DFT results

Crystal & Symmetry & Case & Method & Remark & Result & expt. \\
\hline
ZrGeSi$_4$N$_8$ & Pm & (001)-plane biaxial strain: -3.6%, cell clamped out of plane & GGA-PBE & - & electron band mass 1.13 m₀ & - \\
In$_3$GaAs$_4$ & R3m & (0001) biaxial strain, ε = -0.8% & GGA-PBEsol & - & energy relative to the unstrained structure 1.303 meV/atom; direction-averaged in-plane stress σ$_{ip}$ (positive for tension) -0.981 GPa & - \\
LuTaO4 & P-4m2 & - & HSE06@PBE & - & calculated E$_g$ 4.5 eV & - \\
Ga$_3$AlN$_4$ & Cm & - & DFT-LDA & - & mean atomic volume 11 Å^3/atom & - \\
BaPdF$_4$ & I4/mcm & (110) biaxial strain, ε = -2.25% & PET-OMat-S (machine-learned potential) & - & mean atomic volume 18 Å^3/atom & - \\
SiC & P3m1 & +2% uniaxial strain along [0001] & GFN1-xTB (tight binding) & - & calculated E$_g$ 2.2 eV & unstrained SiC (2H, P63mc): band gap = 3.2 eV \\
Ga4NAs3 & Cmmm & at 4 GPa & GGA-PBE & - & average DOS within approximately ±0.2 eV of the Fermi level 0.386 states/eV per atom & - \\
Zn$_2$SeTe & P3m1 & - & Stillinger-Weber (force field) & - & arithmetic mean of the Voigt and Reuss shear moduli 32.72 GPa; polycrystalline Young's modulus (Hill) 86.13 GPa; elastic constant C$_{11}$ 132.3 GPa; elastic constant C$_{12}$ 63.27 GPa; elastic constant C$_{13}$ 49.14 GPa; elastic constant C$_{33}$ 118.8 GPa & - \\
ScIn$_2$GaO$_6$ & R3 & - & GGA-PBEsol & doubtful: it includes the strain energy of another functional's geometry & enthalpy of formation -2.2 eV atom⁻¹ & - \\
Cr$_2$TiS$_4$ & C2/m & uniaxial strain ∥ [001]: -2% & HSE06 hybrid DFT & - & maximum site-projected spin moment 2.747 Bohr magnetons & - \\
PbSi$_2$ & C2/m & - & vdW-DF-C09 & - & average DOS within approximately ±0.2 eV of the Fermi level 0.097 states/eV per atom & - \\
Ti$_3$NbSi$_8$ & Cm & - & GGA-PBE & - & enthalpy of formation -0.5 eV atom⁻¹ & - \\